{"compound": "amorphous SiO2 with 4.1 OH groups per square nanometer", "system": "reaction O-H* + O-ZnCl* → (O)2Zn* + HCl (later ligand exchange; following O-H* + ZnCl2 → O-ZnCl* + HCl; the grafted Zn is bonded to one O and one OH of the surface), in-plane supercell area 1.45 nm²", "method": "r²SCAN+rVV10", "remark": "this method missed its lab check on barriers; a lower path may exist; may be largely strain; one patch of a glass that a learned potential made; the saddle may be that of another motion", "forward reaction barrier, Ea,fwd [eV]": 1.56, "reverse reaction barrier relative to the adsorbed product state [eV]": 0.20, "Ea,overall incl. desorption (largest energy increase from any state to a later one) [eV]": 1.97}
{"compound": "gaseous Sb(tBu)Cl2", "system": "name: (tert-butyl)dichloroantimony", "method": "binary-encounter-Bethe (BEB) theory on Hartree-Fock orbitals with an ωB97M-V threshold", "remark": "this method missed its lab check", "maximum total electron-impact ionization cross section [Å²]": 20.5}